Calculated properties

Within r²SCAN+rVV10, the Cu3Au(111)–scheelite-type CaMoO4(001) interface (remark: this method failed a lab check: a work of adhesion's change between two substrates) is found to have a work of interfacial separation per unit area of 0.500 J/m2, a work of adhesion (capped at twice the metal surface energy) of 0.496 J/m2 and a contact angle θ of 134 °.
P-3m1 CaCd2As2(0001) on F-43m AgI(111)B was studied in r²SCAN+rVV10, where its interface separation energy equals 0.540 J/m2, its shortest interfacial contact distance equals 2.52 angstrom and its interface dipole Δ equals -0.415 eV.
P4/nmm SnO(001) on F-43m ZnTe(100) was studied in r²SCAN+rVV10 with HSE06 band edges, where its band offset VBM(SnO) − VBM(ZnTe) equals -0.110 eV and its band offset CBM(SnO) − CBM(ZnTe) equals -1.90 eV.
Fm-3m Au(111)/Pnma Ru4Si3(001) was studied in r²SCAN+rVV10, where its interface separation energy equals 2.97 J/m2, its shortest interfacial contact distance equals 2.46 angstrom and its Φ(Au) − Φ(Ru4Si3) equals 0.564 eV.
Within r²SCAN+rVV10, I4/mcm AgAuF4(112)/R-3m KLuS2(0001) is found to have an interface separation energy of 0.653 J/m2, a shortest interfacial contact distance of 2.57 angstrom and an interface dipole Δ of 4.55 eV.
Within r²SCAN+rVV10, C2/c YNbO4(010)/Cm B4C(010) is found to have a shortest interfacial contact distance of 1.42 angstrom and an interface dipole Δ of -0.320 eV.
Within r²SCAN+rVV10 with HSE06 band edges, I-42m Cu2CdGeSe4(001) on a F-43m InP(100) substrate is found to have a band offset VBM(Cu2CdGeSe4) − VBM(InP) of -0.506 eV and a band offset CBM(Cu2CdGeSe4) − CBM(InP) of -1.06 eV.
Sr0.5Ca0.5ZrO3/Ca0.5Pb0.5ZrO3 on KTaO3(001) was studied in a dielectric-dependent hybrid + spin-orbit coupling (remark: this method failed a lab check: barrier for electrons), where its band offset CBM(Ca0.5Pb0.5ZrO3) − CBM(Sr0.5Ca0.5ZrO3) equals -0.149 eV.
Al0.9375Ga0.0625N/Al0.375Ga0.625N on AlN(0001) was studied in HSE06 + spin-orbit coupling, where its band offset CBM(Al0.375Ga0.625N) − CBM(Al0.9375Ga0.0625N) equals -0.836 eV, its calculated band gap Eg of Al0.9375Ga0.0625N equals 5.47 eV and its calculated band gap Eg of Al0.375Ga0.625N equals 4.13 eV.
Within r²SCAN+rVV10, P63/mmc V2GaC(0001)/I4/mmm Ba2ZrO4(001) (remark: this method failed a lab check: work of separation) is found to have an interface separation energy of 1.04 J/m2.
Within r²SCAN+rVV10, P-6m2 LiPd(0001)/P63/mmc K3Sb(0001) (remark: this method failed a lab check: work of separation) is found to have an interface separation energy of 0.828 J/m2.
Within r²SCAN+rVV10, Pnma SrNbO3(010)/Cmcm LaRh(010) is found to have an interface separation energy of 2.86 J/m2, a shortest interfacial contact distance of 2.61 angstrom and a Φ(SrNbO3) − Φ(LaRh) of -0.831 eV.
a Fm-3m Pt(111)/P21/c PrCuS2(001) stack was studied in r²SCAN+rVV10 with HSE06 band edges (remark: this method failed a lab check: a barrier's change between two metals on one substrate; 4f levels left out), where its electron Schottky barrier equals 1.29 eV and its hole Schottky barrier equals 0.764 eV.
I-42d AgGaSe2(101)/I-42d AgAlSe2(101) was studied in r²SCAN+rVV10, where its interface separation energy equals 1.08 J/m2, its shortest interfacial contact distance equals 2.39 angstrom and its interface dipole Δ equals -0.311 eV.
Fm-3m Pd(111)/Pnma ScAlO3(110), coincidence cell 3 was studied in r²SCAN+rVV10 (remark: this method failed a lab check: work of separation), where its interface separation energy equals 1.20 J/m2.
Within r²SCAN+rVV10 with HSE06 band edges, a P-6m2 MoP(10-10)/P21/c Ba3As14(001) stack (remark: this method failed a lab check: a barrier's change between two metals on one substrate) is found to have an electron Schottky barrier of 0.452 eV and a hole Schottky barrier of 1.31 eV.
P63/mmc C(0001)/Fdd2 Au2O3(110) was studied in r²SCAN+rVV10, where its shortest interfacial contact distance equals 1.44 angstrom and its interface dipole Δ equals -1.71 eV.
phosphorene on MoTe2 was studied in r²SCAN+rVV10 with HSE06 band edges (remark: this method failed a lab check: barrier for holes), where its band offset VBM(MoTe2) − VBM(phosphorene) equals 0.236 eV.
F-43m BN(110) on I-42d CuBSe2(101) was studied in r²SCAN+rVV10 with HSE06 band edges, where its band offset VBM(BN) − VBM(CuBSe2) equals -2.94 eV and its band offset CBM(BN) − CBM(CuBSe2) equals 0.507 eV.
I-42d ZnSnP2(110)/Pm-3m CsHgF3(110) was studied in r²SCAN+rVV10, where its interface separation energy equals 1.26 J/m2, its shortest interfacial contact distance equals 1.63 angstrom and its interface dipole Δ equals -0.214 eV.
P-3m1 Ba3MgNb2O9(0001) on a P63mc ZnO(11-20) substrate was studied in r²SCAN+rVV10 with HSE06 band edges, where its band offset VBM(Ba3MgNb2O9) − VBM(ZnO) equals -0.228 eV and its band offset CBM(Ba3MgNb2O9) − CBM(ZnO) equals 1.51 eV.
Within r²SCAN+rVV10 with HSE06 band edges, R-3m TlSbTe2(0001) on a Pnnm RuP2(010) substrate is found to have a band offset VBM(TlSbTe2) − VBM(RuP2) of 1.15 eV and a band offset CBM(TlSbTe2) − CBM(RuP2) of 0.219 eV.
Within r²SCAN+rVV10, I41/amd Sn(100)/Fm-3m CaO(100) (remark: this method failed a lab check: work of separation) is found to have an interface separation energy of 0.607 J/m2.
Within r²SCAN+rVV10, Pm-3m LaB6(111) on Im-3m W(111) is found to have an interface separation energy of 3.00 J/m2, a shortest interfacial contact distance of 2.05 angstrom and a Φ(LaB6) − Φ(W) of -0.425 eV.